Calculated properties

MoO2F(ads) → MoOF(ads) + O(ads) on the Mo(111) surface by RPBE//rev-vdW-DF2 (remark: this method puts whole depositions too far uphill) => reaction energy E_rxn, non-interacting separate adsorbates 0.53 eV
the reaction CH3CH(CH3)CHC(CH3)CH3* → CH3C(CH3)CHC(CH3)CH3* + H* on Ru(10-11) by optB88-vdW//rev-vdW-DF2 (remark: not checked against measurements) => reaction energy E_rxn, non-interacting separate adsorbates -0.36 eV
amorphous SiO2 with 4.1 OH per nm², reaction O-H* + Mo(NtBu)2(NMe2)2 → O-Mo(NtBu)2(NMe2)* + HNMe2 (Mo(NtBu)2(NMe2)2 = bis(tert-butylimido)bis(dimethylamido)molybdenum) at a full inhibitor layer of bis(dimethylamino)dimethylsilane (bound by SiMe2(NMe2)2 + H* → SiC4H12N* + C2H7N; 2.1 per nm²), 1.45 nm² cell by optB88-vdW//r2SCAN+rVV10 (remark: not checked against measurements; one patch of a glass that a learned potential made; the slab has a lower form) => adsorbed-product state energy with respect to the isolated reactants -0.58 eV, reaction energy between isolated reactants and isolated products 0.04 eV